Calculated properties

Task: estimate the r2SCAN + SOC result for Ag2GeTe2S (space group Cmc21).
Answer: valence spin splitting 7 meV, conduction spin splitting 46 meV and conduction spin splitting coefficient α 1.3 eV Å